At the r²SCAN level, Zr3Ti2Ge3 (P6_3/mcm, hexagonal) shows an Im ε_inter at ħω = 0.5 eV of 47, an Im ε_inter at ħω = 0.75 eV of 33, an Im ε_inter at ħω = 1 eV of 25, an Im ε_inter at ħω = 1.25 eV of 20, an Im ε_inter at ħω = 1.5 eV of 19 and an Im ε_inter at ħω = 2 eV of 25.
According to r2SCAN+rVV10, SnBiAs (C2/m) has an Im ε_inter at ħω = 0.5 eV of 43, an Im ε_inter at ħω = 0.75 eV of 39, an Im ε_inter at ħω = 1 eV of 28, an Im ε_inter at ħω = 1.25 eV of 16, an Im ε_inter at ħω = 1.5 eV of 15 and an Im ε_inter at ħω = 2 eV of 22.
According to r²SCAN, Sr2IrPdGa4 (Amm2, orthorhombic) has an Im ε_inter at ħω = 3 eV of 8.3 and an Im ε_inter at ħω = 5 eV of 5.1.
According to r²SCAN, La2Ni3PtP4 (P-4m2, tetragonal) has an Im ε_inter at ħω = 0.5 eV of 41, an Im ε_inter at ħω = 0.75 eV of 44, an Im ε_inter at ħω = 1 eV of 31, an Im ε_inter at ħω = 1.25 eV of 16, an Im ε_inter at ħω = 1.5 eV of 17 and an Im ε_inter at ħω = 2 eV of 17.
At the r²SCAN level, YRh3 (P6_3/mmc, hexagonal) shows an Im ε_inter at ħω = 0.5 eV of 105, an Im ε_inter at ħω = 0.75 eV of 67, an Im ε_inter at ħω = 1 eV of 50, an Im ε_inter at ħω = 1.25 eV of 45, an Im ε_inter at ħω = 1.5 eV of 42 and an Im ε_inter at ħω = 2 eV of 28.
At the r²SCAN level, YTiGe3 (P6_3/mmc, hexagonal) shows an Im ε_inter at ħω = 3 eV of 21 and an Im ε_inter at ħω = 5 eV of 11.
At the r2SCAN+rVV10 level, BaCu2Bi2 (P4/nmm) shows an Im ε_inter at ħω = 3 eV of 14 and an Im ε_inter at ħω = 5 eV of 7.5.
According to r²SCAN, AgGaSn (Imm2, orthorhombic) has an Im ε_inter at ħω = 0.5 eV of 95, an Im ε_inter at ħω = 0.75 eV of 54, an Im ε_inter at ħω = 1 eV of 43, an Im ε_inter at ħω = 1.25 eV of 53, an Im ε_inter at ħω = 1.5 eV of 38 and an Im ε_inter at ħω = 2 eV of 26.